We ran HSE06 on r²SCAN geometries on an O atom (bonded to 3 Ga; 2.95 Å from the defect) at an O vacancy with one H 4.1 Å away (charge -1; as H on metal; the missing O was bonded to 2 Ga and 1 Zn; the metals nearest to the vacant site are Zn at 1.3 Å, Ga at 1.4 Å, Ga at 2.5 Å, Ga at 3.3 Å and Ga at 3.7 Å) in amorphous Ga-Zn-O with Ga:Zn = 2:1 (remark: such values missed their lab check; a learned potential made the glass; metals trap two of the electrons; includes a lasting rearrangement of the glass) and found that its ¹⁷O QCC (C_Q) is 4.99 MHz.